Computed values

r2SCAN predicts that Al2MoO6 [I41/amd] has a formation energy from the elements of -2.66 eV per atom.
r2SCAN gives Zr₂Ir₃Pt₃ [Pmmm] a formation energy from the elements of -0.95 eV per atom.